Relaxed structures from a DFT study of Fe on Al's site in InAl3As4 (P-43m)

They can include metastable forms and reference structures, such as a clean host or a free molecule. Learned potentials proposed many of the starting structures, and made any amorphous part.

A periodic cell (Al17As24FeIn6, net moment 5 μB), relaxed in HSE06:
48
Lattice="-5.7807 -5.7807 5.7807 -5.7807 5.7807 5.7807 -5.7807 0 -11.5614" pbc="T T T"
As -10.061 -1.511 -7.276
As -7.304 1.517 -7.297
In -11.561 -5.77 -5.768
Al -8.663 -2.895 -5.783
In -11.57 -0.016 -5.768
In -5.78 0.009 -5.797
Al -8.684 2.887 -5.775
As -10.045 -4.261 -4.258
As -7.284 -1.5 -4.283
As -10.065 1.499 -4.273
Fe -11.566 -2.892 -2.888
Al -8.662 0.009 -2.895
Al -2.892 0.001 -2.891
Al -11.564 2.891 -2.891
As -7.281 -4.275 -1.507
As -10.037 -1.52 -1.524
As -4.273 -1.51 -1.507
As -13.062 1.502 -1.507
As -7.281 1.51 -1.506
As -10.053 4.278 -1.511
Al -8.661 -2.89 0.002
In -11.553 -0.016 -0.017
In -5.782 -0.005 -0.003
Al -8.673 2.891 -0.003
As -10.053 -4.276 1.498
As -13.064 -1.509 1.496
As -7.284 -1.505 1.511
As -1.51 -1.499 1.51
As -10.056 1.499 1.498
As -4.284 1.505 1.507
As -7.288 4.274 1.506
Al -11.56 -2.892 2.882
Al -5.787 -2.892 2.899
Al -14.442 -0.001 2.886
Al -8.673 0.001 2.89
Al -2.904 -0.002 2.894
Al -11.56 2.89 2.883
Al -5.786 2.889 2.898
As -7.293 -4.276 4.283
As -10.059 -1.507 4.269
As -7.29 1.5 4.284
As -4.281 4.279 4.282
Al -8.683 -2.889 5.782
In -11.561 -0.005 5.779
Al -8.673 2.889 5.787
As -7.307 -1.517 7.305
As -10.067 1.509 7.288
Al -8.684 0.009 8.675

A periodic cell (Al17As24FeIn6, charge -1, net moment 4 μB), relaxed in HSE06:
48
Lattice="-5.7807 -5.7807 5.7807 -5.7807 5.7807 5.7807 -5.7807 0 -11.5614" pbc="T T T"
As -7.292 -1.49 -10.046
Al -8.69 -0.005 -8.633
As -10.066 -1.525 -7.259
As -7.323 1.501 -7.287
In -11.535 -5.766 -5.758
Al -8.659 -2.927 -5.774
In -5.806 0.013 -5.806
Al -8.688 2.854 -5.785
As -10.025 -4.277 -4.27
As -7.283 -1.503 -4.278
As -10.069 1.492 -4.262
Fe -11.566 -2.893 -2.889
Al -5.787 -2.889 -2.894
Al -8.662 0.004 -2.869
Al -2.892 0.006 -2.891
Al -11.565 2.888 -2.891
As -7.287 -4.279 -1.506
As -10.015 -1.51 -1.515
As -4.275 -1.507 -1.505
As -13.057 1.493 -1.516
As -7.27 1.527 -1.508
As -10.052 4.287 -1.517
Al -8.661 -2.863 -0.003
In -11.532 -0.028 -0.032
In -5.785 0.001 0.001
Al -8.678 2.898 -0.006
As -10.046 -4.28 1.486
As -13.059 -1.523 1.477
As -7.279 -1.502 1.525
As -10.062 1.509 1.5
As -4.279 1.5 1.506
As -7.287 4.276 1.505
Al -11.553 -2.89 2.863
Al -5.793 -2.891 2.918
Al -14.436 -0.005 2.851
Al -8.673 0.014 2.89
Al -5.778 2.89 2.894
As -7.3 -4.281 4.295
As -10.064 -1.504 4.257
As -7.285 1.509 4.281
As -4.28 4.277 4.277
Al -8.683 -2.864 5.787
In -11.559 0.001 5.775
In -5.81 -0.027 5.809
Al -8.667 2.897 5.791
As -7.328 -1.507 7.293
As -10.077 1.524 7.29
Al -8.682 0.004 8.65

A periodic cell (Al17As24FeIn6, charge -2, net moment 3 μB), relaxed in HSE06:
48
Lattice="-5.7807 -5.7807 5.7807 -5.7807 5.7807 5.7807 -5.7807 0 -11.5614" pbc="T T T"
As -7.287 -1.486 -10.05
Al -8.671 0.002 -8.606
As -10.063 -1.526 -7.252
As -7.292 1.528 -7.313
Al -8.672 -2.954 -5.759
In -5.848 0.012 -5.813
Al -8.674 2.829 -5.799
As -7.296 -1.514 -4.263
As -10.068 1.488 -4.261
As -10.058 -4.251 -4.244
As -13.072 -1.535 -4.246
Fe -11.567 -2.894 -2.891
Al -5.801 -2.888 -2.879
Al -2.893 0.018 -2.89
Al -11.562 2.886 -2.891
Al -8.685 -0.014 -2.845
As -7.303 -4.286 -1.502
As -10.053 -1.539 -1.538
As -4.278 -1.5 -1.5
As -13.056 1.491 -1.52
As -7.273 1.532 -1.511
As -10.055 4.292 -1.511
Al -8.682 -2.84 -0.016
In -17.274 0.013 0.03
In -11.514 -0.038 -0.044
In -5.79 0.01 0.007
Al -8.685 2.9 -0.005
As -10.051 -4.287 1.473
As -13.059 -1.525 1.473
As -7.281 -1.502 1.53
As -10.074 1.52 1.511
As -4.263 1.497 1.502
As -7.287 4.285 1.501
Al -14.456 0.001 2.823
Al -11.553 -2.89 2.853
Al -5.792 -2.889 2.929
Al -8.672 0.026 2.89
Al -5.768 2.892 2.879
As -7.293 -4.289 4.306
As -10.062 -1.503 4.251
As -7.275 1.522 4.273
As -4.269 4.264 4.261
Al -8.661 -2.842 5.797
In -11.553 0.009 5.77
In -5.829 -0.037 5.819
Al -8.662 2.901 5.791
As -10.073 1.529 7.294
Al -8.659 -0.014 8.627

A periodic cell (Al17As24FeIn6, charge +3, net moment 2 μB), relaxed in HSE06 with forces of up to 0.11 eV/Å left:
48
Lattice="-5.7807 -5.7807 5.7807 -5.7807 5.7807 5.7807 -5.7807 0 -11.5614" pbc="T T T"
As -7.362 1.583 -7.351
As -10.097 4.321 -7.231
Al -8.619 -2.844 -5.812
In -11.541 -0.047 -5.751
In -5.696 0.051 -5.833
Al -8.725 2.938 -5.746
As -7.251 -1.455 -4.331
As -10.075 1.495 -4.267
As -9.996 -4.188 -4.194
As -13.139 -1.582 -4.191
Fe -11.568 -2.891 -2.884
Al -8.615 0.03 -2.944
Al -2.889 -0.01 -2.893
Al -11.564 2.899 -2.89
Al -5.776 2.884 -2.888
As -9.987 -1.587 -1.589
As -7.238 -4.258 -1.517
As -4.26 -1.519 -1.521
As -13.056 1.499 -1.514
As -7.282 1.516 -1.504
As -10.039 4.27 -1.522
Al -8.605 -2.935 0.028
In -11.585 -0.044 -0.034
In -5.789 -0.036 -0.033
In -0.085 0.05 0.044
Al -8.662 2.885 0.004
As -10.042 -4.253 1.51
As -13.059 -1.512 1.499
As -7.274 -1.495 1.504
As -1.523 -1.509 1.52
As -10.032 1.459 1.468
As -4.326 1.525 1.519
As -7.294 4.268 1.519
Al -2.946 -0.022 2.841
Al -11.537 2.889 2.837
Al -5.787 -2.896 2.884
Al -14.397 -0.02 2.938
Al -8.673 -0.032 2.891
Al -5.82 2.89 2.943
As -7.303 -4.249 4.272
As -10.07 -1.5 4.273
As -4.285 -1.517 4.284
As -7.311 1.456 4.316
Al -8.737 -2.929 5.754
In -11.552 -0.03 5.803
Al -8.682 2.878 5.781
As -10.064 1.512 7.288
Al -8.729 0.026 8.723

A periodic cell (Al17As24FeIn6, charge +2, net moment 3 μB), relaxed in DD-RSH-CAM:
48
Lattice="-5.7807 -5.7807 5.7807 -5.7807 5.7807 5.7807 -5.7807 0 -11.5614" pbc="T T T"
As -7.303 -1.496 -10.032
As -7.379 1.55 -7.298
As -10.089 4.305 -7.244
Al -8.619 -2.863 -5.82
In -11.552 -0.047 -5.75
In -5.708 0.039 -5.822
Al -8.727 2.922 -5.739
As -9.974 -4.227 -4.254
As -7.258 -1.473 -4.322
As -10.085 1.495 -4.267
Fe -11.563 -2.895 -2.888
Al -8.626 0.029 -2.939
Al -2.89 -0.013 -2.891
Al -11.565 2.901 -2.89
Al -5.774 2.883 -2.893
As -7.246 -4.276 -1.517
As -9.964 -1.528 -1.534
As -4.267 -1.521 -1.518
As -13.043 1.499 -1.51
As -7.277 1.505 -1.519
As -10.04 4.279 -1.531
Al -8.608 -2.925 0.01
In -11.57 -0.047 -0.035
In -5.783 -0.015 -0.018
In -0.07 0.037 0.034
Al -8.659 2.888 -0.014
As -10.036 -4.253 1.502
As -13.057 -1.514 1.498
As -7.275 -1.503 1.504
As -10.032 1.478 1.477
As -4.322 1.502 1.515
As -7.29 4.264 1.516
Al -5.793 -2.895 2.89
Al -14.402 -0.008 2.908
Al -8.675 -0.034 2.89
Al -2.943 -0.006 2.87
Al -11.541 2.89 2.856
Al -5.809 2.887 2.926
As -7.307 -4.25 4.282
As -10.069 -1.51 4.274
As -4.288 -1.517 4.284
As -7.315 1.473 4.309
Al -8.737 -2.923 5.773
In -11.558 -0.014 5.791
Al -8.685 2.886 5.798
As -7.383 -1.529 7.323
As -10.07 1.506 7.301
Al -8.718 0.031 8.719

A periodic cell (Al17As24FeIn6, charge +1, net moment 4 μB), relaxed in DD-RSH-CAM with forces of up to 0.16 eV/Å left:
48
Lattice="-5.7807 -5.7807 5.7807 -5.7807 5.7807 5.7807 -5.7807 0 -11.5614" pbc="T T T"
As -7.284 -1.497 -10.052
As -10.051 -1.519 -7.279
As -7.381 1.523 -7.293
Al -8.638 -2.896 -5.812
In -11.54 -0.04 -5.758
In -5.728 0.025 -5.807
Al -8.721 2.923 -5.751
As -10.012 -4.271 -4.295
As -7.287 -1.484 -4.296
As -10.068 1.494 -4.259
Fe -11.529 -2.897 -2.886
Al -8.654 0.012 -2.889
Al -2.888 -0.008 -2.894
Al -11.565 2.898 -2.889
Al -5.784 2.887 -2.894
Al -14.485 0.014 -2.846
As -7.272 -4.267 -1.507
As -10.014 -1.506 -1.494
As -4.265 -1.513 -1.506
As -13.041 1.496 -1.509
As -7.281 1.512 -1.508
As -10.042 4.285 -1.531
Al -8.631 -2.884 0.014
In -11.547 -0.018 -0.005
In -5.789 -0.018 -0.015
Al -8.673 2.89 -0.004
As -10.039 -4.256 1.504
As -13.059 -1.511 1.503
As -7.276 -1.498 1.52
As -10.055 1.504 1.499
As -4.311 1.5 1.499
As -7.287 4.268 1.507
Al -5.783 -2.892 2.887
Al -14.422 0.011 2.884
Al -8.678 -0.003 2.888
Al -2.932 -0.011 2.854
Al -11.547 2.897 2.879
Al -5.802 2.879 2.903
As -7.289 -4.27 4.269
As -10.061 -1.507 4.269
As -7.3 1.481 4.309
As -4.311 4.281 4.29
In -5.796 -5.757 5.791
Al -8.715 -2.926 5.756
In -11.561 -0.003 5.781
Al -8.676 2.89 5.8
As -7.374 -1.529 7.301
As -10.059 1.498 7.296

A periodic cell (Al17As24FeIn6, net moment 5 μB), relaxed in DD-RSH-CAM:
48
Lattice="-5.7807 -5.7807 5.7807 -5.7807 5.7807 5.7807 -5.7807 0 -11.5614" pbc="T T T"
In -5.782 0.003 -11.556
As -10.063 -1.515 -7.276
As -7.32 1.5 -7.279
Al -8.656 -2.894 -5.789
In -5.779 0.002 -5.79
Al -8.691 2.887 -5.769
As -10.029 -4.28 -4.278
As -7.284 -1.502 -4.279
As -10.067 1.498 -4.269
Fe -11.565 -2.891 -2.888
Al -8.655 0.014 -2.893
Al -2.892 0 -2.891
Al -11.564 2.893 -2.891
As -7.281 -4.275 -1.506
As -10.02 -1.503 -1.506
As -4.272 -1.51 -1.508
As -13.06 1.5 -1.51
As -7.278 1.514 -1.503
As -10.051 4.276 -1.511
Al -8.654 -2.89 0.008
In -11.552 -0.008 -0.009
In -5.78 -0.006 -0.004
Al -8.672 2.891 -0.001
As -10.051 -4.276 1.499
As -13.062 -1.512 1.495
As -7.282 -1.502 1.514
As -1.512 -1.501 1.51
As -10.054 1.504 1.502
As -4.284 1.505 1.506
As -7.289 4.274 1.507
Al -11.559 -2.893 2.881
Al -5.789 -2.893 2.9
Al -14.435 -0.007 2.887
Al -8.673 0.002 2.891
Al -2.91 -0.007 2.893
Al -11.56 2.89 2.885
Al -5.787 2.889 2.895
As -7.296 -4.277 4.283
As -10.062 -1.505 4.266
As -7.292 1.504 4.28
As -4.28 4.276 4.278
Al -8.69 -2.89 5.775
In -11.562 -0.006 5.779
In -5.791 -0.009 5.786
Al -8.674 2.89 5.785
As -7.324 -1.5 7.287
As -10.069 1.513 7.285
Al -8.691 0.014 8.674

A periodic cell (Al17As24FeIn6, charge -1, net moment 4 μB), relaxed in DD-RSH-CAM:
48
Lattice="-5.7807 -5.7807 5.7807 -5.7807 5.7807 5.7807 -5.7807 0 -11.5614" pbc="T T T"
Al -8.701 -0.014 -8.633
As -10.069 -1.531 -7.257
As -7.345 1.475 -7.264
Al -8.649 -2.928 -5.781
In -5.804 0.004 -5.798
Al -8.697 2.853 -5.778
As -10.002 -4.303 -4.293
As -7.284 -1.506 -4.273
As -10.073 1.49 -4.257
Fe -11.565 -2.892 -2.889
Al -5.788 -2.89 -2.89
Al -8.651 0.012 -2.867
Al -2.892 0.004 -2.891
Al -11.565 2.892 -2.891
As -7.287 -4.28 -1.504
As -9.99 -1.486 -1.49
As -4.274 -1.508 -1.506
As -13.054 1.49 -1.521
As -7.265 1.533 -1.504
As -10.049 4.285 -1.517
Al -8.651 -2.862 0.006
In -17.317 0.006 0.014
In -11.53 -0.018 -0.022
In -5.784 -0.001 0
Al -8.677 2.899 -0.004
As -10.043 -4.281 1.486
As -13.055 -1.528 1.475
As -7.275 -1.498 1.531
As -1.514 -1.491 1.515
As -10.06 1.515 1.506
As -4.279 1.499 1.504
As -7.288 4.276 1.506
Al -11.551 -2.892 2.861
Al -5.796 -2.893 2.92
Al -14.426 -0.014 2.853
Al -8.673 0.016 2.89
Al -5.778 2.89 2.89
As -7.304 -4.282 4.296
As -10.068 -1.501 4.251
As -7.287 1.515 4.276
As -4.279 4.272 4.272
Al -8.693 -2.863 5.778
In -11.559 -0.001 5.776
In -5.811 -0.017 5.798
Al -8.668 2.898 5.789
As -7.352 -1.482 7.268
As -10.082 1.53 7.285
Al -8.693 0.012 8.648

A periodic cell (Al17As24FeIn6, charge -2, net moment 3 μB), relaxed in DD-RSH-CAM:
48
Lattice="-5.7807 -5.7807 5.7807 -5.7807 5.7807 5.7807 -5.7807 0 -11.5614" pbc="T T T"
As -7.288 -1.489 -10.042
As -10.064 -1.536 -7.254
As -7.35 1.48 -7.274
In -11.537 -5.764 -5.767
Al -8.648 -2.947 -5.773
In -5.802 0.017 -5.801
Al -8.698 2.831 -5.781
As -10.002 -4.298 -4.282
As -7.279 -1.507 -4.275
As -10.075 1.488 -4.252
Fe -11.566 -2.891 -2.889
Al -5.79 -2.887 -2.889
Al -8.643 0.015 -2.86
Al -2.893 -0.007 -2.889
Al -11.567 2.873 -2.888
As -7.281 -4.283 -1.497
As -9.984 -1.491 -1.495
As -4.273 -1.507 -1.507
As -13.058 1.486 -1.521
As -7.261 1.534 -1.503
As -10.053 4.289 -1.523
Al -8.653 -2.856 0.005
In -11.526 -0.015 -0.022
In -5.789 -0.022 0
Al -8.682 2.91 -0.013
As -10.043 -4.279 1.49
As -13.06 -1.53 1.469
As -7.278 -1.5 1.542
As -10.058 1.519 1.504
As -4.284 1.498 1.499
As -7.294 4.276 1.508
Al -11.558 -2.883 2.855
Al -5.791 -2.884 2.925
Al -14.42 -0.005 2.856
Al -8.674 0.009 2.893
Al -2.925 -0.008 2.923
Al -5.776 2.898 2.889
As -10.069 -1.504 4.243
As -7.304 -4.279 4.294
As -7.286 1.521 4.277
As -4.279 4.271 4.274
Al -8.691 -2.855 5.78
In -11.555 -0.022 5.779
In -5.811 -0.015 5.794
Al -8.663 2.911 5.795
As -7.354 -1.486 7.269
As -10.085 1.534 7.283
Al -8.7 0.014 8.638

A periodic cell (Al17As24FeIn6, charge +3, net moment 2 μB), relaxed in DD-RSH-CAM:
48
Lattice="-5.7807 -5.7807 5.7807 -5.7807 5.7807 5.7807 -5.7807 0 -11.5614" pbc="T T T"
As -7.299 -1.505 -10.039
As -7.395 1.543 -7.313
As -10.092 4.31 -7.24
Al -8.617 -2.86 -5.813
In -5.698 0.045 -5.826
In -11.541 -0.047 -5.749
Al -8.727 2.923 -5.744
As -7.256 -1.461 -4.325
As -10.082 1.498 -4.262
As -9.963 -4.23 -4.239
Fe -11.566 -2.889 -2.886
Al -8.617 0.031 -2.933
Al -2.888 -0.007 -2.895
Al -11.565 2.896 -2.889
As -7.253 -4.257 -1.52
As -9.953 -1.543 -1.547
As -4.252 -1.516 -1.516
As -13.048 1.5 -1.515
As -7.273 1.525 -1.513
As -10.042 4.274 -1.527
Al -8.605 -2.919 0.03
In -11.582 -0.044 -0.034
In -5.793 -0.031 -0.032
In -0.079 0.044 0.037
Al -8.662 2.889 -0.008
As -10.037 -4.251 1.505
As -13.052 -1.521 1.493
As -7.269 -1.496 1.515
As -10.028 1.472 1.473
As -4.308 1.526 1.525
As -7.297 4.27 1.514
Al -11.54 2.891 2.847
Al -11.551 -2.896 2.883
Al -5.793 -2.897 2.893
Al -14.395 -0.031 2.918
Al -8.674 -0.034 2.891
Al -2.95 -0.038 2.861
Al -5.823 2.888 2.934
As -7.308 -4.249 4.276
As -10.075 -1.5 4.264
As -4.294 -1.528 4.291
As -7.317 1.464 4.316
Al -8.737 -2.914 5.748
In -11.553 -0.021 5.798
Al -8.681 2.878 5.795
As -7.393 -1.543 7.33
As -10.072 1.517 7.299
Al -8.727 0.027 8.714
